DFT results

hexagonal GST124 [R3̄m] | LDA (remark: doubtful: the gap is so narrow that the bands may be inverted) | mean electron mass: 0.11 electron masses
HPbOCl [Pnma], +4.5% shear strain between [001] and [010] | rev-vdW-DF2 | mean electron mass: 0.85 electron masses
barium strontium titanium oxide BaSr₂Ti₃O₉ [P3̄m1] | r2SCAN | mean electron mass: 0.62 electron masses
delafossite CuAlO2 [R-3m], -0.8% biaxial strain in the (0001) plane | PBE | mean electron mass: 0.69 electron masses
GaAsP2Te6 [P21] | SCAN (remark: doubtful: the gap is so narrow that the bands may be inverted) | mean electron mass: 0.59 electron masses
Mo4S5Se3 [Cm], -3.6% biaxial strain in the (100) plane, other dimensions held | GFN1-xTB (tight binding) (remark: doubtful: it relaxed to a cell whose proportions differ from the given one's by over 8%) | mean electron mass: 0.84 electron masses
Li₆NI₃ [I4/m] | PBE | mean electron mass: 0.31 electron masses
Ca2ZrGeO6 [Amm2] | optB86b-vdW | mean electron mass: 0.44 electron masses
Hf3ZrSe8, sheet, +6% uniaxial strain along a shortest lattice vector, other dimensions held | PBE | mean electron mass: 0.38 electron masses
ordered In₀.₂₅Ga₀.₂₅Al₀.₅Sb [Cm] | SCAN | mean electron mass: 0.05 electron masses
Ti₃Si₃N₈ [R3] | PBE | mean electron mass: 1.65 electron masses
Sr3MgNb2O9 [P-3m1], +1% uniaxial strain along [11-20], other dimensions held | WC | mean electron mass: 0.67 electron masses
Bi₃AsSe₆, nanosheet, +4.8% uniaxial strain along a shortest lattice vector | PBE | mean electron mass: 0.12 electron masses
lithium iodide [P6₃mc] | PBE | mean electron mass: 0.34 electron masses
K3TeF [Pm-3m], +2.4% biaxial strain in the (001) plane | PBEsol | mean electron mass: 0.27 electron masses
TaO2H [P4/mmm] | PBEsol | mean electron mass: 0.44 electron masses
Rb₄Si₂GeCS₂ [Cm], +2.4% uniaxial strain along [100], other dimensions held | PBE | mean electron mass: 0.26 electron masses
cadmium indium aluminum oxide CdInAlO₄ [R3m], +0.75% biaxial strain in the (0001) plane | PBEsol | mean electron mass: 0.21 electron masses
WSSe [Cm], +1.6% biaxial strain in the (100) plane, other dimensions held | LDA | mean electron mass: 0.50 electron masses
Bi4S3Te3 [R3m], +2% uniaxial strain along [1-100], other dimensions held | PBE+D3(BJ) (remark: doubtful) | mean electron mass: 0.26 electron masses
6H-silicon carbide, +2.4% biaxial strain in the (11-20) plane | PBEsol | mean electron mass: 0.50 electron masses [experimental value: unstrained SiC (6H, P63mc): electron mass = 0.69 m_e]
2H-aluminum nitride, +3% uniaxial strain along [11-20] | PBEsol | mean electron mass: 0.29 electron masses
w-boron nitride [P6₃mc], +3% uniaxial strain along [0001], other dimensions held | PBEsol+D3(BJ) | mean electron mass: 0.42 electron masses
Ti3SiO8 [C2/m], on the lattice of Ge3SiO8 | PBEsol | mean electron mass: 0.84 electron masses